Calculated properties

InGaZnO4 in P2/m, #10, Al_Ga-F_i pair, Ga and Zn ordered in rows, charge +2, spin 3/2, about C1 symmetry, nucleus: F with 1 Al at 1.84 Å and 2 Zn at 2.01 to 2.03 Å, part of the defect, 2.28 Å from the atom with the most spin by PBEsol on HSE06 geometries (remark: in a test radical the isotropic part was over 25% off the all-electron value) → isotropic ¹⁹F hyperfine coupling constant -9.88 MHz, anisotropic hf coupling A_aniso of ¹⁹F (A∥ = A_iso + 2A_aniso) -11.7 MHz